DFT results

We ran r²SCAN on tetragonal VCo₃Ni₄ (space group I4/mmm) and found that its on-site magnetic moment m_V is -0.62 μ_B and its on-site magnetic moment m_Ni is 0.56 μ_B.
We ran r²SCAN+rVV10 on monoclinic CsK₂CeI₈ (space group P2/m) and found that its on-site magnetic moment m_Ce is 0.38 μ_B.
When orthorhombic Y₆NiPd (space group Pmc2₁) is calculated with r²SCAN, the on-site magnetic moment m_Ni is 0.08 μ_B and the on-site magnetic moment m_Pd is 0.04 μ_B.
When trigonal Li₂PaF₆ (space group P-31m) is calculated with r²SCAN, the on-site magnetic moment m_Pa is 0.80 μ_B.
When Mg30ZnCrO32 (space group P4/mmm) is calculated with r²SCAN+U, the on-site magnetic moment m_Cr is 3.15 μ_B.
When monoclinic Sr₂YWO₆ (space group P2₁/c) is calculated with r²SCAN+U, the on-site magnetic moment m_W is 0.44 μ_B.
We ran r²SCAN on ScFe3Ge2 (space group P63/mmc) and found that its on-site magnetic moment m_Sc is -0.21 μ_B and its on-site magnetic moment m_Ge is -0.05 μ_B.
When rhombohedral NaRa₃PdO₆ (space group R-3c) is calculated with r²SCAN, the on-site magnetic moment m_Pd is 0.26 μ_B and the on-site magnetic moment m_O is 0.11 μ_B.
We ran r²SCAN on tetragonal La₂AgZn (space group P4/mmm) and found that its on-site magnetic moment m_La is 0.07 μ_B.
When orthorhombic V₆Cr₅Ni (space group Immm) is calculated with r²SCAN, the on-site magnetic moment m_Ni is -0.36 μ_B.
We ran r²SCAN on triclinic NaYbP₂S₆ (space group P-1) and found that its on-site magnetic moment m_Yb is 0.68 μ_B.
We ran r²SCAN on tetragonal YbOSe (space group P4/nmm) and found that its on-site magnetic moment m_Yb is 0.66 μ_B.
We ran r²SCAN on hexagonal ordered Ba₀.₅Sr₀.₅ (space group P-6m2) and found that its on-site magnetic moment m_Ba is -0.06 μ_B.
When tetragonal Mo₂MnSnN (space group P4/mmm) is calculated with r²SCAN, the on-site magnetic moment m_Mo is -0.37 μ_B, the on-site magnetic moment m_Mn is 2.87 μ_B, the on-site magnetic moment m_Sn is -0.05 μ_B and the on-site magnetic moment m_N is -0.06 μ_B.
When monoclinic TlCuVCl₅ (space group C2/c) is calculated with r²SCAN+U+rVV10, the on-site magnetic moment m_Cu is -0.12 μ_B and the on-site magnetic moment m_V is 1.88 μ_B.
We ran r²SCAN+rVV10 on orthorhombic Ba₄AuS₃ (space group Pmmm) and found that its on-site magnetic moment m_Au is 0.04 μ_B.
We ran r²SCAN on orthorhombic Fe₅Zn₂B₂ (space group Cmce) and found that its on-site magnetic moment m_Zn is -0.06 μ_B and its on-site magnetic moment m_B is -0.13 μ_B.
When RbTlMoBr6 (space group P-31c) is calculated with r²SCAN+U+rVV10, the on-site magnetic moment m_Tl is -0.23 μ_B, the on-site magnetic moment m_Mo is 2.22 μ_B and the on-site magnetic moment m_Br is -0.08 μ_B.
When Rb2NaPuBr6 (space group P21/c) is calculated with r²SCAN+U, the on-site magnetic moment m_Pu is 4.81 μ_B.
When rhombohedral Na₃NiRh₃O₈ (space group R-3m) is calculated with r²SCAN+U, the on-site magnetic moment m_Ni is 1.52 μ_B and the on-site magnetic moment m_Rh is -0.31 μ_B.
When monoclinic Mn(O₂)₂ (space group P2/m) is calculated with r²SCAN, the on-site magnetic moment m_Mn is 3.08 μ_B.
When Sr5Pa3O12 (space group P-62m) is calculated with r²SCAN, the on-site magnetic moment m_Pa is 0.24 μ_B.
When SrCaCuF6 (space group P-31c) is calculated with r²SCAN, the on-site magnetic moment m_Cu is 0.79 μ_B.
We ran r²SCAN on rhombohedral Ag₆SbF₁₂ (space group R-3) and found that its on-site magnetic moment m_Ag is 0.11 μ_B.
We ran r²SCAN on Hf2VFe3 (space group R-3m) and found that its on-site magnetic moment m_Hf is -0.34 μ_B, its on-site magnetic moment m_V is -1.18 μ_B and its on-site magnetic moment m_Fe is 2.30 μ_B.
When orthorhombic NiIr₃ (space group Cmmm) is calculated with r²SCAN, the on-site magnetic moment m_Ni is 1.07 μ_B.
We ran r²SCAN+rVV10 on monoclinic Cs₂NbCl₂F₄ (space group C2/m) and found that its on-site magnetic moment m_Nb is 0.46 μ_B.
When tetragonal Li₂CaPuF₈ (space group I-4) is calculated with r²SCAN+U, the on-site magnetic moment m_Pu is 3.57 μ_B.
When orthorhombic NiPd₃Cu₂ (space group Cmmm) is calculated with r²SCAN, the on-site magnetic moment m_Ni is 1.21 μ_B.
When NaGdMo2O8 (space group I-4) is calculated with r²SCAN, the on-site magnetic moment m_Gd is 6.90 μ_B.
When hexagonal Hf₂MoB₆ (space group P6/mmm) is calculated with r²SCAN, the on-site magnetic moment m_Mo is 0.44 μ_B.
We ran r²SCAN+rVV10 on monoclinic Rb₃Cr₂PuSe₆ (space group C2/m) and found that its on-site magnetic moment m_Cr is 3.04 μ_B and its on-site magnetic moment m_Pu is 4.79 μ_B.